Computed values

1. NiSBr, ultrathin sheet, uniaxial Δa/a_0 = +3%, with a the shortest lattice vector: PET-OMat-S (machine-learned potential) energy relative to the unstrained cell 5.578 meV/atom, uniaxial stress, positive in tension 2.218 N/m
2. spinel Co2SiO4, (001) plane strained biaxially by -0.5%: PET-OMat-S (machine-learned potential) energy relative to the unstrained cell 0.431 meV/atom, mean in-plane stress, positive in tension -1.482 GPa
3. CrO3 (Ama2), +1.6% biaxial strain in the (010) plane: PET-MAD-S 1.6+D3(BJ) (machine-learned potential) energy relative to the unstrained cell 1.274 meV/atom, mean in-plane stress, positive in tension 0.886 GPa
4. rhombohedral Eu2OTe (R-3m, no. 166), ε_[11-20] = +1.6%, uniaxial: MACE-MPA-0 (machine-learned potential) energy relative to the unstrained cell 0.592 meV/atom, uniaxial stress, positive in tension 0.464 GPa
5. In3GaSe2S2 (R3m), +2% biaxial strain in the (0001) plane: PBE+D3(BJ) energy relative to the unstrained cell 5.238 meV/atom, mean in-plane stress, positive in tension 1.582 GPa
6. orthorhombic H2Mg2SiO5 (Imm2, no. 44), (001) plane strained biaxially by +2%: r²SCAN energy relative to the unstrained cell 4.072 meV/atom, mean in-plane stress, positive in tension 3.011 GPa
7. monoclinic Sn2Ni3Sb2 (Cm, no. 8), -2.4% biaxial strain in (001), no Poisson relaxation: PET-OMat-S (machine-learned potential) energy relative to the unstrained cell 15.81 meV/atom, mean in-plane stress, positive in tension -6.103 GPa
8. tetragonal Sn3Ge2 (P4/mbm, no. 127), uniaxially strained by +1% along [110], zero transverse strain: GFN1-xTB (tight binding) energy relative to the unstrained cell 0.935 meV/atom, uniaxial stress, positive in tension 1.817 GPa
9. rutile TiO2 (P42/mnm), +1.5% biaxial strain in the (001) plane, other dimensions held: GFN1-xTB (tight binding) energy relative to the unstrained cell 3.642 meV/atom, mean in-plane stress, positive in tension 4.010 GPa
10. rhombohedral AlGaO3 (R3c, no. 161), (0001) plane strained biaxially by -0.75%: GGA-PBEsol energy relative to the unstrained cell 1.839 meV/atom, mean in-plane stress, positive in tension -3.977 GPa
11. rhombohedral Pb4SeTe3 (R-3m, no. 166), ε_[11-20] = -1.5%, uniaxial: PET-MAD-S 1.6 (machine-learned potential) energy relative to the unstrained cell 0.903 meV/atom, uniaxial stress, positive in tension -0.557 GPa
12. hexagonal HfN (P6_3/mmc, no. 194), (0001) plane strained biaxially by -1%: r²SCAN (remark: doubtful: it includes the strain energy of another functional's geometry) energy relative to the unstrained cell 6.051 meV/atom
13. monoclinic GaAl2In2Y3N8 (Cm, no. 8), uniaxially strained by +2.4% along [100], zero transverse strain: PET-OMAD-S (machine-learned potential) energy relative to the unstrained cell 6.505 meV/atom, uniaxial stress, positive in tension 7.162 GPa
14. Ag6InSn (P4/mmm), +1% uniaxial strain along [001]: SevenNet-0 (machine-learned potential) energy relative to the unstrained cell 0.192 meV/atom, uniaxial stress, positive in tension 0.322 GPa
15. Ag3CuI4 (P-43m), +0.8% biaxial strain in the (110) plane: HSE03 (remark: doubtful: it includes the strain energy of another functional's geometry) energy relative to the unstrained cell 0.290 meV/atom
16. C, ultrathin sheet, biaxially strained in plane by +2.4%: GFN1-xTB (tight binding) energy relative to the unstrained cell 42.25 meV/atom, mean in-plane stress, positive in tension 10.19 N/m
17. monoclinic Cd4TiCaSb4 (P2/m, no. 10), uniaxially strained by +2.4% along [010], zero transverse strain: PET-OMat-S (machine-learned potential) energy relative to the unstrained cell 3.106 meV/atom, uniaxial stress, positive in tension 1.424 GPa
18. monoclinic In4S5Se (C2, no. 5), ε_[100] = -0.5%, uniaxial: LDA energy relative to the unstrained cell 0.131 meV/atom, uniaxial stress, positive in tension -0.384 GPa
19. calcite-type ZnCO3, ε_[0001] = -3.6%, uniaxial: GGA-PBEsol energy relative to the unstrained cell 5.046 meV/atom, uniaxial stress, positive in tension -4.460 GPa
20. SrHF (F-43m), +1.5% biaxial strain in the (001) plane: PET-OMAD-S+D3(BJ) (machine-learned potential) energy relative to the unstrained cell 2.133 meV/atom, mean in-plane stress, positive in tension 1.437 GPa
21. hexagonal GaInS2 (P-6m2, no. 187), (0001) plane strained biaxially by +0.75%: PET-OMat-S+D3(BJ) (machine-learned potential) energy relative to the unstrained cell 0.808 meV/atom, mean in-plane stress, positive in tension 0.761 GPa
22. trigonal MoNbSe3S (P3m1, no. 156), +3% biaxial strain in (0001), no Poisson relaxation: LDA (remark: doubtful: it includes the strain energy of another functional's geometry) energy relative to the unstrained cell 40.37 meV/atom
23. monoclinic Zn2GeSiN4 (P2_1, no. 4), (001) plane strained biaxially by +1.5%: GGA-PBEsol energy relative to the unstrained cell 5.660 meV/atom, mean in-plane stress, positive in tension 5.652 GPa
24. tetragonal Ti2PbSrO6 (I-42m, no. 121), ε_[001] = +3%, uniaxial: r²SCAN energy relative to the unstrained cell 7.479 meV/atom, uniaxial stress, positive in tension 6.381 GPa